[r2SCAN+rVV10] Mg/Nb co-substituted Hf0.5Zr0.5O2 (monoclinic, P21/c) with cation fractions of 6.25% and 12.5%, respectively, cell and ions relaxed to zero stress, single Hf13Zr13Nb4Mg2O64 SQS cell: mass per unit volume = 7.529 g/cm³, effective polar phonon frequency ω_eff = 342 cm⁻¹
[r2SCAN+rVV10] AlN(10-10) with each surface Al terminated by one F and each surface N by one H, etch step *Al + *NH + HF(g) + HF(g) → *Al-F + *NH-H + HF(g) (HF splitting its H-F bond over Al and NH, with a second HF as the proton's relay), 0.93 nm² surface cell (remark: the saddle covers only a later part of the step): theoretical band gap of the thin slab at the transition state, including surface states = 5.20 eV